First-principles data

Cs2MgAs2 (No. 63) by HSEsol → calculated lowest direct bandgap 0.87 eV, mass density 4.09 g/cm^3, energy relative to the most stable decomposition products 188 meV atom⁻¹
PbMgF6 (No. 146) by HSE06 hybrid DFT → calculated lowest direct bandgap 5.35 eV
Ra2VNF6 (No. 65) by r²SCAN+U → calculated lowest direct bandgap 2.62 eV
KLiCd3O4 (No. 8) by HSE06 hybrid DFT → calculated lowest direct bandgap 2.04 eV
NaBeP (No. 129) by HSE06 hybrid DFT → calculated lowest direct bandgap 2.30 eV
HBO2 (P21) by HSE06 hybrid DFT → calculated lowest direct bandgap 8.53 eV
Cs2CuAuH6 (No. 139) by HSE06 hybrid DFT → calculated lowest direct bandgap 3.18 eV
PbThCl6 (No. 22) by DFT (PBE) → calculated lowest direct bandgap 3.73 eV
Th2AsON (No. 10) by HSE06 hybrid DFT → calculated lowest direct bandgap 1.41 eV, calculated E_gap with SO coupling 1.09 eV, mass density 9.58 g/cm^3, energy relative to the most stable decomposition products -15 meV atom⁻¹
sodium hydrogen sulfate (No. 9) by HSE06 hybrid DFT → calculated lowest direct bandgap 7.84 eV
CsAg3Se2 (No. 12) by HSE06 hybrid DFT → calculated lowest direct bandgap 0.98 eV
La2WO6 (Ccce) by DFT (PBE) → calculated lowest direct bandgap 3.37 eV
Li3TlO3 (No. 14) by HSEsol → calculated lowest direct bandgap 2.27 eV, calculated E_gap with SO coupling 2.24 eV, mass density 6.50 g/cm^3, energy relative to the most stable decomposition products 27 meV atom⁻¹
Na4SiSe4 (No. 114) by HSE06 hybrid DFT → calculated lowest direct bandgap 3.00 eV
K3NaO2 (Ibam) by DFT (PBE) → calculated lowest direct bandgap 1.60 eV
Cu(NH3)2Br (No. 15) by HSE06 hybrid DFT → calculated lowest direct bandgap 3.50 eV